GaF3 (01-12) with one GaF3 unit added, reaction Ga* + 3 F* + 3 SiI4(g) → GaI3(g) + 3 SiFI3(g) at the added Ga atom (originally bonded to 6 F), 2.01 nm^2 surface supercell
functional: rev-vdW-DF2//r²SCAN+rVV10
remark: r2SCAN+rVV10 missed its lab check on which materials etch
ΔE_rxn per atom removed (overall reaction): -1.05 eV

AlTiN2 (I4_1/amd, No. 141), migration of the vanadium interstitial, alloy with an ordered atomic arrangement
functional: r2SCAN
net Bader charge of the V atom in the transition state: 0.31 e
magnetic moment of V at the transition state: 0.46 μ_B
relaxation volume at the saddle point: 23.1 Å^3
minimum V-N distance at the transition state: 1.85 Å
minimum V-Al distance at the transition state: 2.20 Å
minimum V-Ti distance at the transition state: 2.31 Å

Si3N4 (amorphous, surface NH2: 4.3 nm⁻², surface NH: 4.3 nm⁻²), band of the rock of NH2 bonded to Si (4 modes per cell) at the reacting site after the step N-H* + SiMe3(NMe2) → N-SiMe3* + HNMe2, supercell cross-section 1.2 nm²
functional: r²SCAN+rVV10
remark: not checked against measurements; one small patch, and a learned potential made the glass; the product may have lower forms
infrared intensity per cell for polarization perpendicular to the surface: 2.3 km/mol

GaN(0001), with three F for every four top Ga atoms, after replacing 2.9 N per nm² by 3 F each, 1.05 nm² cell
functional: r²SCAN+rVV10
remark: a rebuilt layer, which a real surface needn't reach; from a provisional projection; the polar slab has an unscreened field
mean ICOHP per F–Ga bond for added F coordinated to 2 Ga and lying more than 0.6 Å below at least one of them: -4.30 eV
bond order (ICOBI) averaged over the bonds from added F to its Ga neighbours (2 bonded, one or more over 0.6 Å higher than the F): 0.37

amorphous InGaZnO_x (In/Ga/Zn molar ratio 1/1/2), Zn atom (bonded to 3 O; to 4 O without the defect; 2.17 Å from the defect) at an O vacancy holding one H (charge +1; as H on metal; the missing O was bonded to 1 Ga and 3 Zn; nearest metals Zn at 1.8 Å, Zn at 1.8 Å, Zn at 2.2 Å, Ga at 2.7 Å and Zn at 3.3 Å)
functional: r2SCAN
remark: such values missed their lab check; a learned potential made the glass
C_Q(⁶⁷Zn): 45.2 MHz
quadrupolar asymmetry parameter η_Q: 0.50

heavily doped InGaZnO4 (R3m) in which 1.4×10²¹ iodine atoms per cm³ replace 2.78% of the oxygen atoms, Ga and Zn on distinct layers, neutral supercell dopants, site coordinated by 1 Ga + 3 Zn, host r2SCAN lattice constants, SOC neglected
functional: r2SCAN
remark: not checked against measurements
Fermi level position above the CBM (pristine host, same electron density, compensating jellium): 1.344 eV

SiH3SiH2SiH2 adsorbed on Si-terminated Mo3Si(110) precovered with 8.9 Cl per nm², 1.35 nm² cell
functional: rev-vdW-DF2
remark: the surface itself rearranges; the layer rearranges into a higher form than its reference, and a lower one may exist; an adsorbed state may be short-lived
shortest silicon-silicon bond from adsorbate to surface: 2.33 Å
nearest surface Mo distance from adsorbate Si: 2.60 Å
nearest surface Mo distance from adsorbate H: 1.80 Å
longest Si-H bond length in the adsorbate: 1.69 Å
largest Si-Si bond length inside the adsorbate: 2.36 Å

α-cristobalite SiO2(101) with 4.9 Cl per nm², recoil ejection of Si from the surface, kick along the outward normal to the Si atom, which has 4 Si-O bonds to the surface and lies 3.37 Å below the highest atom, 1.63 nm² cell at 0 K
functional: r2SCAN
⟨d(Si-O)⟩ to the surface before the kick: 1.61 Å
q_Bader of the kicked Si (before the kick): 3.24 e
mean Bader charge ⟨q_O⟩ of its bonding partners before the recoil: -1.62 e

non-crystalline In-Ga oxide of metal composition In:Ga = 1:1, O atom (bonded to 2 Ga; to 1 In and 2 Ga without the defect; 1.87 Å from the defect) at an O vacancy with one H 4.3 Å away (charge -1; as H on metal; the missing O was bonded to 1 In and 2 Ga; the metals nearest to the vacant site are Ga at 1.6 Å, Ga at 1.7 Å, In at 1.8 Å, Ga at 2.7 Å and Ga at 4.2 Å)
functional: r2SCAN
remark: such values missed their lab check; a learned potential made the glass; metals trap two of the electrons, and in HSE06 such forms are almost never as stable as charge +1
¹⁷O quadrupole coupling constant (C_Q): -4.85 MHz
quadrupolar asymmetry parameter η_Q: 0.70

Li/Ti co-doped rocksalt GaN with 2.08% Li and 4.17% Ti on the cation sites, stress-free, Ga45Ti2LiN48 SQS supercell, one configuration
functional: HSE06 on r²SCAN+rVV10 geometries
remark: not checked against measurements
valence band top measured from that of the wurtzite phase, using anion alignment: -0.23 eV
conduction band minimum relative to that of the wurtzite phase, anion-aligned: -1.16 eV

unsupported (001) nanosheet comprising 6 cationic layers of t-Hf0.5Zr0.5O2 (P42/nmc), Miller indices referred to a 3.6 × 3.6 × 5.2 Å cell, alternating Hf and Zr planes, 2 HF adsorbed per 26 Å² cell on each surface
functional: one-shot HSE06 on r²SCAN+rVV10 orbitals and geometries
remark: not checked against measurements; the bare film is only metastable; it may have no barrier to the lower form; only metastable
total-energy change on adsorption per HF added to the pristine slab (negative if stabilizing): -1.412 eV

solution-phase (water) cleavage of Si-H in cluster Si(GeH3)3-H representing SiGe, by H2O aided by NH3, associative pathway, 3 additional explicit waters, etchant concentration 1 mol/L
functional: B3LYP-D4/C-PCM
remark: this method missed its lab check
Gibbs free energy increase at 25 °C between the two points that define the ωB97M-V barrier: 113.5 kJ mol⁻¹

the gas-phase ligand exchange WOF4 + BCl3 → WOClF3 + BCl2F
functional: ωB97M-V//ωB97X-D3(BJ)
remark: not checked against measurements
enthalpy of the singlet transition state for step 2 of 2 relative to the separated reactants at 298 K: 14.9 kJ mol⁻¹

rutile TiO2 (P42/mnm), Au on Ti's site, net spin 0 μB at charge +1 and 1 μB at charge 0
functional: HSE06
remark: one charge is never the lowest (negative U); depends on the cell's size; a lower state was found; such energies were too low in their lab check
E_em^vert (e⁻ capture, initial q = +1): 0.59 eV
vertical optical transition energy for electron ionization at q = 0: 2.73 eV

gas-phase formation of CoCl(CO)3 and SiCl3CH2CHCH2 from Co(CH2CHCH2)(CO)3 and SiCl4 via ligand exchange
functional: ωB97X-D3(BJ)
first reactant's reacting Co–C bond length: 1.99 Å
Co–C Mayer bond order in the first reactant (reacting bond): 1.93
Co Hirshfeld charge (first reactant): -0.02 e
d(Si–Cl) of the reacting bond in the second reactant: 2.02 Å
Mayer bond order of the reacting Si-Cl bond in the second reactant: 1.25
Hirshfeld charge at the Si center of the second reactant: 0.34 e

CH3CH2I adsorbed on Mo(110) precovered with 5.3 Br per nm², 1.12 nm² cell
functional: r²SCAN+rVV10//rev-vdW-DF2
remark: the same calculation in rev-vdW-DF2 missed its lab check on clean surfaces
binding energy to the surface (negative if bound): -1.05 eV
shift in adsorption energy vs. the clean surface (positive if weaker): 0.50 eV

diamond cubic Si (Fd-3m, No. 227), Sb_Si-Pt_Si associate, charge 0, spin 1/2, about Cs symmetry, nucleus: Pt with 3 Si at 2.30 to 2.33 Å and 1 Sb at 2.55 Å, part of the defect and with the most spin
functional: HSE06
net spin within the atom's Voronoi cell: 0.238 electrons
s-projected spin magnetization within the atom's PAW sphere: -0.001 electrons
integrated p spin density inside the atomic PAW sphere: 0.028 electrons
atomic d spin population ρ_d (PAW sphere): 0.069 electrons

atomic B on the stepped (211) facet of Ir, B at its most stable site, 1.4 atoms/nm²
functional: rev-vdW-DF2
largest host-lattice atomic displacement u_max: 0.06 Å
strain energy in the host matrix: 0.13 eV

reactant complex of the gas-phase abstraction Ir(Me-amd)(CO)2 + H → Ir(CH3NC(CH3)NCH2)(CO)2 + H2, doublet; Me-amd: N,N'-dimethylacetamidinate
functional: PW6B95-D3(BJ)//ωB97X-D3(BJ)
remark: not checked against measurements
enthalpy minus the summed enthalpies of the isolated reactants, all at 298 K: -132.2 kJ mol⁻¹

aqueous cleavage of the Ge-O bond of Ge(GeH3)(OH)2-OGeH3 (a cluster model of germanium's native oxide) by water, alt. to lowest path found, associative mechanism, pure H₂O, 3 additional explicit H₂O
functional: r²SCAN-D4/SMD//B3LYP-D4
remark: this method missed its lab check
Δ‡G at 25 °C (greatest increase from the reactants or any preceding local minimum): 73.5 kJ mol⁻¹

otherwise clean InP(111)A with the 2×2 reconstruction, reaction AsH2C(CH3)3(g) + CH3* → AsHC(CH3)3* + CH4(g) (exchange with a surface group; the molecule's H atom bonds to the surface group's C atom, and the rest of the molecule stays on the surface) at a surface In atom, neighbouring P site occupied by H, cell area 1.80 nm²
functional: RPBE//r²SCAN+rVV10
remark: not checked against measurements
activation barrier relative to the adsorbed state: 1.04 eV
transition-state energy relative to the separated reactants: 1.02 eV
ΔE‡_rev (adsorbed products): 1.74 eV

TiB2 (P6/mmm, No. 191), migration of the iron interstitial
functional: PBEsol on r²SCAN geometries
remark: not checked against measurements; may not be converged with the cell's size
formation energy of the highest transition state for Fe migration, referenced to bulk Fe: 7.67 eV

amorphous In-Ga-Zn oxide (In:Ga:Zn = 1:3:2), Ga atom (bonded to 4 O; 3.12 Å from the defect) at interstitial H (charge -1; as a hydroxyl; nearest metals Zn at 2.6 Å, Zn at 2.7 Å, Ga at 2.7 Å, In at 2.8 Å and Ga at 2.9 Å)
functional: r2SCAN
remark: such values missed their lab check; a learned potential made the glass; metals trap two of the electrons, and in HSE06 such forms are almost never as stable as charge +1
⁷¹Ga NMR quadrupolar coupling parameter C_Q: -17.7 MHz
quadrupolar asymmetry parameter η_Q: 0.88

amorphous InGaZnO_x (In/Ga/Zn molar ratio 1/2/1), Ga atom (neighbours O at 1.89, 1.90, 1.92, 1.93 and 1.94 Å; nearest metal Ga at 3.03 Å; 2.58 Å from the defect) at interstitial H (charge +1; as a hydroxyl; nearest metals Ga at 2.3 Å, Ga at 2.6 Å, In at 2.7 Å, Ga at 2.8 Å and In at 3.0 Å)
functional: r2SCAN
remark: not checked against measurements; a learned potential made the glass; without the cell's charged background, about 0.2 eV higher per unit of positive charge; with the core hole its sign may differ
initial-state Ga 1s core-level binding energy shift relative to the Ga average in the defect-free film: 0.01 eV
initial-state Ga 1s core-level binding energy shift relative to the same atom in the defect-free structure: 0.51 eV

HfO2(-111) (monoclinic, fluorinated, F coverage 18.3 nm⁻²), surface F atom (bonded to Hf, and to B of the adsorbate; 0.5 Å below the adsorbate-free surface's top heavy atom) beside intact adsorbed BF3, coverage 0.76 × 10¹⁴ cm⁻²
functional: PBEsol ΔSCF on r²SCAN+rVV10 geometries
remark: its lab check passed, but had no case like this; the surface is metastable, as it has a lower form; a bond of the surface opens
F 1s BE (vs. E_vac of the adsorbate-free surface, one-point calibration to experiment): 693.09 eV

Ru (Fm-3m, No. 225), S solute atom at an Ru lattice site, coherent TB on (111),
functional: PBEsol on r²SCAN geometries
remark: not checked against measurements; the reference site may not be converged; a lower structure may be missing
E_seg at the site nearest the fault plane, negative for binding: 0.187 eV
ΔE_seg (most favorable site near the fault, negative = segregation favored): -0.073 eV

tetragonal HfO2:Sn (P42/nmc, Sn at 6.25% of cations), epitaxially strained to the (111) plane of the polar phase at +2% biaxial strain, in its own lowest-energy orientation, single Hf30Sn2O64 SQS
functional: LDA
remark: the same calculation in r2SCAN+rVV10 missed its lab check; the tetragonal cell is distorted, and is tetragonal only on average
relative energy with respect to the ferroelectric Pca2_1 film: 40.9 meV per formula unit

ZrB2 (P6/mmm, No. 191), migration of the sodium interstitial
functional: RPBE on r²SCAN geometries
remark: not checked against measurements; may not be converged with the cell's size
formation energy of the highest transition state for Na migration, referenced to bulk Na: 12.41 eV

amorphous In-Ga oxide (In:Ga = 3:1), O atom (bonded to 3 In and 1 Ga; 3.74 Å from the defect) at an O vacancy holding two H (charge +2; as one H on metal and a hydroxyl; the missing O was bonded to 3 In and 1 Ga; nearest metals Ga at 2.0 Å, In at 2.1 Å, In at 2.2 Å, In at 2.4 Å and In at 3.6 Å)
functional: LAK on r²SCAN geometries
remark: such values missed their lab check; a learned potential made the glass
¹⁷O quadrupole coupling constant (C_Q): 2.07 MHz

amorphous InGaZnO_x (In/Ga/Zn molar ratio 1/3/6), O atom (bonded to 4 Zn; 3.30 Å from the defect) at interstitial H (charge -1; as a hydroxyl; nearest metals Zn at 2.6 Å, Zn at 2.6 Å, Zn at 2.6 Å, Ga at 2.7 Å and Zn at 2.7 Å)
functional: LAK on r²SCAN geometries
remark: such values missed their lab check; a learned potential made the glass; metals trap two of the electrons, and in HSE06 such forms are almost never as stable as charge +1; includes a lasting rearrangement of the glass
¹⁷O quadrupole coupling constant (C_Q): -2.22 MHz

tetragonal HfO2:Al,V (P42/nmc, 9.38% Al and 9.38% V relative to all cations), stress-free, Hf26Al3V3O64 SQS supercell, one configuration
functional: HSE06 on r²SCAN+rVV10 geometries
remark: not checked against measurements; the tetragonal cell is distorted, and is tetragonal only on average
calculated energy band gap (counting any defect levels): 3.60 eV

NiSi (Pnma, No. 62), substrate-free layer, 1.17 nm thick, parallel to the (010) plane, 7 layers of atoms, upper face decorated with ordered chlorine adatoms at an areal density of 3.5 nm⁻²
functional: PBEsol on rescaled r²SCAN geometries
density of states at the Fermi energy per conductor atom: 0.319 states/(eV atom)